Simulation summary

formula; space group; system; functional; remark; result
AlGa4N5; I-4; -; PBEsol; without LO-TO splitting; maximum zone-center phonon frequency (no LO-TO splitting) 696 cm-1
SnPbTeSe; P21/m; -; HISS+SOC; -; calculated Eg 0.63 eV
Mo2W2S7Se; P3m1; (0001) in-plane biaxial strain of -0.75%; PBEsol+DMFT; -; "highest long-lived on-site d-electron moment in the paramagnetic (PM) phase 0.000 μ_B; maximum short-time (τ = 0) d-shell moment 1.733 μ_B"
GaAlW2S8; Cm; strained +6.75% in shear between [010] and [100]; r2SCAN; -; minimum optical phonon frequency ω_min at the Γ point (imaginary modes negative) 76.79 cm-1
MgCd5S4Te2; Pmm2; -; r2SCAN; doubtful; εs 9.4
MoLuO4Cl; P-1; (001) in-plane biaxial strain of +2%; PBEsol; -; "minimum optical phonon frequency ω_min at the Γ point (imaginary modes negative) 57.21 cm-1; average high-frequency dielectric constant 3.865; n∞ (orientational average) 1.966"
Ge5SSe3Te; R3m; (0001) in-plane biaxial strain of -0.5%; r2SCAN; -; average volume per atom 24.0 Å^3/atom
BaO3; Aea2; at 5 GPa; r2SCAN+D3(BJ); without LO-TO splitting; maximum zone-center phonon frequency (no LO-TO splitting) 942 cm-1
Sn3Rh3Zr3Li2Na; Imm2; -; LAK; doubtful; directionally averaged hole effective mass (harmonic mean) 0.644 mₑ
Zr2P2O; C2/m; -; r2SCAN; -; "shortest O–X distance (X in the first shell) 2.052 angstrom; maximum first-shell bond length around oxygen 2.135 angstrom"
SnBa2; I4/mmm; -; r2SCAN; doubtful: it relaxed to a cell whose proportions differ from the given one's by over 8%; E_f -0.53 eV atom⁻¹
CF5NS2; P-1; pressure: 4 GPa; rVV10; without LO-TO splitting; maximum zone-center phonon frequency (no LO-TO splitting) 1890 cm-1